According to GW (G0W0@PBEsol), In4Ga3P6As (R3m) has a calculated widest gap near the Fermi level of 0.828 eV and a calculated gap between filled and empty levels of 0.828 eV. According to PBE0, substitutional Co on the Bi site (CoBi) in Bi2Si3O9 (P63/m, no. 176) (1 in 4) (remark: doubtful) has a calculated widest gap near the Fermi level of 3.291 eV. According to hybrid DFT (HSE06), Y2Sc3In3N8 (P-4m2) has a calculated widest gap near the Fermi level of 1.235 eV and a calculated gap between filled and empty levels of 1.235 eV. According to hybrid DFT (HSE06), a two-dimensional (2D) nanosheet of RhTeBr has a calculated widest gap near the Fermi level of 1.343 eV and a calculated gap between filled and empty levels of 1.343 eV.